Computed values

NF3 in P63mc, No. 186 by DFT-HSE06 → calculated VBM–CBM gap 9.17 eV
Nb3TaO6 in R-3, No. 148 by DFT-HSE06 → calculated VBM–CBM gap 1.02 eV
BiPtRh3Y4Te3 in R3m, No. 160 by DFT-HSE06 → calculated VBM–CBM gap 0.43 eV
Tc2MoHf in Fm-3m, No. 225 by DFT-r2SCAN → calculated VBM–CBM gap 0.00 eV
Ti2Ba2NF9 in P-1, No. 2 by r2SCANh → calculated VBM–CBM gap 4.36 eV
KZnP in P63/mmc by DFT-HSE06 → calculated VBM–CBM gap 1.76 eV
Ba2La2Nd2Mg3HfTa2O18 in P-3 by DFT-HSE06 (remark: 4f levels left out) → calculated VBM–CBM gap 5.69 eV
AgCs3 in P63/mcm, No. 193 by DFT-r2SCAN → calculated VBM–CBM gap 0.00 eV